DFT results

formula; space group; case; functional; result
orthorhombic Al3YSrO7; Cmm2; -; r2SCAN; average volume per atom 12.9 A^3/atom
NaScSnO4; Pmc21; -; r2SCAN+rVV10; "crystallographic density Dx 5.05 g/cc; energy relative to competing phases 6 meV per atom; cohesion energy 5.53 eV/atom"
Rh3AuZn4; Pmmm; (001) surface; r2SCAN; r2SCAN energy change on adsorption of H2O without dissociation -0.37 eV
cubic PdBaGe(110) surface; P213; -; RPBE; RPBE-calculated adsorption energy E_ads for OH -1.23 eV